1. cubic diamond (C), carbon-germanium pair (C_i–Ge_C), charge state -2, Cs symmetry: HSE06 at r2SCAN's lattice (remark: the defect has a further local mode, which wasn't calculated) mean C–C distance (defect C to 2 neighbours) 1.352 Å